Simulation summary

Task: estimate the vdW-DF2 result for Ga₃Al₅As₃Sb₅ [R3m].
Answer: ΔHf -0.35 eV/atom

Task: estimate the r²SCAN+rVV10 result for CoTi₂Te₄ [C2/m].
Answer: ΔHf -0.59 eV/atom

Task: estimate the SevenNet-l3i5 (machine-learned potential) result for Cs₂CdSnTeSe₃ [Cmc2₁].
Answer: ΔHf -0.81 eV/atom

Task: estimate the LAK result for CoNi [Pm3̄m] (remark: doubtful: it includes the strain energy of another functional's geometry).
Answer: ΔHf 0.14 eV/atom